| compound | space group | system | theory | remark | result |
|---|---|---|---|---|---|
| YWN3 | Cmme, No. 67 | - | DFT (r2SCAN) | - | E_form -1.0 eV atom⁻¹ |
| Sr3LaWN5 | P21/c | - | DFT (r2SCAN) | - | volumetric mass density 5.93 g/cc; energy relative to competing phases 50 meV per atom; atomisation energy per atom 5.33 eV atom⁻¹ |
| Cu9Si12CO32F6 | P-1, No. 2 | - | r²SCAN+U+rVV10 | the magnetic order is undecided | maximum atomic magnetic moment μ_max 0.76 μ_B; J_s 0.14 T; magnetic energy difference ΔE = E_other − E_FM (lowest-energy other order) 0.0 meV per magnetic atom |
| MgZrSnO4 | P21/c | - | r²SCAN+rVV10 | - | net magnetization 0.0 Bohr magnetons per atom |
| Mn2W2O9 | C2/c, No. 15 | - | DFT (r2SCAN) | - | shear modulus G 97 GPa; Young's modulus E 242 GPa |
| CoNiPd2 | P4/mmm, No. 123 | - | DFT (r2SCAN) | - | E_form 0.0 eV atom⁻¹ |
| AgBI4 | P-42c | - | derived from r²SCAN and from the RPA on the volume (on r²SCAN's orbitals) | - | RPA contraction 5.2 % |
| GdFe3B2 | P6/mmm | (10-10) surface | DFT (r2SCAN) | - | surface energy σ 1.7 J/m² |